Q: What does r²SCAN give for TaNbC$_{2}$ (P$\bar{6}$, hexagonal)?
A: The density of electronic states g(E) within roughly 0.4 eV on either side of the Fermi level is 0.469 states/eV per atom.

Task: estimate the AM05 result for ZrMoCS (P$\bar{6}$m2, hexagonal).
Answer: density of electronic states g(E) within roughly 0.4 eV on either side of the Fermi level 0.522 states/eV per atom

Task: estimate the r²SCAN result for Hf8C3N3 (C2/m) (-2% biaxial strain in the (001) plane).
Answer: density of electronic states g(E) within roughly 0.4 eV on either side of the Fermi level 0.410 states/eV per atom, energy relative to the unstrained structure 13.94 meV atom⁻¹ and mean in-plane stress (negative in compression) -8.727 GPa

Task: estimate the GGA-PBE result for Ti$_{5}$Nb$_{2}$C$_{3}$N$_{4}$ (R3m, rhombohedral) (at p = 16 GPa).
Answer: density of electronic states g(E) within roughly 0.4 eV on either side of the Fermi level 0.327 states/eV per atom

Q: What does PBE+D3(BJ) give for W3VS8 (Imm2) (-0.5% uniaxial strain along [100])?
A: The density of electronic states g(E) within roughly 0.4 eV on either side of the Fermi level is 0.237 states/eV per atom, the energy relative to the unstrained structure is 0.334 meV atom⁻¹ and the uniaxial normal stress (compression negative) is -1.159 GPa.

Q: What does r²SCAN give for MoS2 (Pa-3) (at 1.5 GPa)?
A: The density of electronic states g(E) within roughly 0.4 eV on either side of the Fermi level is 0.230 states/eV per atom, the spin polarization ratio near the Fermi energy is 7.79 % and the largest on-site spin moment is 1.973 Bohr magnetons.

Q: What does WC give for ZrTaW2Si8 (C222) (-3% uniaxial strain along [100])?
A: The density of electronic states g(E) within roughly 0.4 eV on either side of the Fermi level is 0.380 states/eV per atom.

Task: estimate the MS2 result for a 2D slab of CuO.
Answer: density of electronic states g(E) within roughly 0.4 eV on either side of the Fermi level 0.421 states/eV per atom

Q: What does GGA-PBE give for GdCo4B4 (P42/nmc) (+2.4% uniaxial strain along [110])?
A: The density of electronic states g(E) within roughly 0.4 eV on either side of the Fermi level is 0.633 states/eV per atom, the spin polarization ratio near the Fermi energy is -0.55 %, the largest on-site spin moment is 6.765 Bohr magnetons, the energy relative to the unstrained structure is 6.001 meV atom⁻¹ and the uniaxial normal stress (compression negative) is 7.972 GPa.

Q: What does LDA give for PdNi$_{9}$Al$_{2}$ (P4/mmm, tetragonal) (-3% equibiaxial strain in (001))?
A: The density of electronic states g(E) within roughly 0.4 eV on either side of the Fermi level is 1.174 states/eV per atom, the spin polarization ratio near the Fermi energy is -25.28 % and the largest on-site spin moment is 0.371 Bohr magnetons.

Q: What does GGA-PBEsol give for Al$_{6}$N$_{5}$P (P3m1, trigonal)?
A: The density of electronic states g(E) within roughly 0.4 eV on either side of the Fermi level is 0.079 states/eV per atom.

Q: What does r²SCAN give for Mn$_{2}$AgAl (P4/mmm, tetragonal) (AFM, alternating (001) planes)?
A: The density of electronic states g(E) within roughly 0.4 eV on either side of the Fermi level is 0.521 states/eV per atom and the largest on-site spin moment is 3.289 Bohr magnetons.

Task: estimate the r²SCAN result for delta-MoN (P6$_{3}$mc, hexagonal) ((0001) plane strained biaxially by +1%, remaining dimensions unchanged).
Answer: density of electronic states g(E) within roughly 0.4 eV on either side of the Fermi level 0.382 states/eV per atom

Measurements on Pt3Fe (Cu3Au type, Pm-3m) find an ordered moment of 3.3 μB (for Fe, 0 K, saturation moment).
Q: What does PW91 give for Pt$_{3}$Fe (P4/mmm, tetragonal)?
A: The density of electronic states g(E) within roughly 0.4 eV on either side of the Fermi level is 0.918 states/eV per atom and the largest on-site spin moment is 3.337 Bohr magnetons.

Task: estimate the GGA-PBE result for Fe2GeS4 (Fd-3m) (+1.6% biaxial strain in the (001) plane).
Answer: density of electronic states g(E) within roughly 0.4 eV on either side of the Fermi level 0.536 states/eV per atom

Task: estimate the r²SCAN result for Pb3Si3C4Ge2 (P3m1) (-3% uniaxial strain along [1-100]).
Answer: density of electronic states g(E) within roughly 0.4 eV on either side of the Fermi level 0.167 states/eV per atom